First-principles data

According to HSE06 hybrid DFT, GeTe (R-3m) has a calculated E_gap of 0.0 eV. As measured, GeTe (amorphous) has an optical gap of 0.5 eV (300 K, photon energy where absorption coefficient is 100 cm-1, optical absorption).